Q: What does HSE06@PBE give for a sheet of HfZrS4 (C2/m) (1 layer)?
A: The ionization potential (IP) is 6.96 eV.

Q: What does GGA-PBEsol give for the (11-20) surface plane of ordered Cd0.5Zn0.5O (R3m, No. 160) (10.1 Å slab)?
A: The ionization potential (IP) is 5.74 eV.